First-principles data

Calculations on a TaB₂ (101̄1) (P6/mmm)/SrCuAs (0001) (P6₃/mmc) Schottky contact with r2SCAN+rVV10 with HSE06 band edges (remark: this method failed a lab check: a barrier's change between two metals on one substrate) yield a Schottky barrier to the conduction band of 0.785 eV and a Schottky barrier to the valence band of -0.261 eV.
With r2SCAN+rVV10, we obtain for NbSb₂ (201̄) (C2/m) on a ZrS (001) (P4/nmm) substrate a work of separation of 1.00 J m⁻², a minimum distance across the interface d_min of 3.15 Å and a work function difference (NbSb₂ minus ZrS) of 1.52 eV.
Calculations on AlₓGa₁₋ₓN (x = 0.1875)/InₓAl₁₋ₓN (x = 0.125), strained to AlN (0001) with HSE06 with spin–orbit coupling (remark: this method failed a lab check: barrier for holes) yield a valence band step from In₀.₁₂₅Al₀.₈₇₅N to Al₀.₁₈₇₅Ga₀.₈₁₂₅N of 0.404 eV.
Calculations on ReB2-type manganese diboride (no spin) with DFT-r2SCAN yield a ρ of 5.56 g/cm^3, a cohesion energy of 5.43 eV per atom and a Fermi-level density of states of 0.297 per eV per atom. In experiments on MnB2 (P6/mmm), the density is 5.37 g/cm³ (X-ray density).